formula; space group; functional; E_form [eV atom⁻¹]
CuPt2Nb; P4/mmm; DFT-r2SCAN; -0.51
Cd2BiTlO6; P2_1/c; DFT-r2SCAN; -1.03
PuCd2Cs3Cl9; P-3m1; r2SCAN+U; -1.96
Ca4Au5In; P4/mmm; DFT-r2SCAN; -0.72
RuFeCaAs2; I-4m2; DFT-r2SCAN; -0.59
Sc2CoAs; Amm2; DFT-r2SCAN; -0.86
Cs2CuCmCl6; Fm-3m; r2SCAN+rVV10; -2.13
Ti19O30; P1; r2SCAN+U; -3.15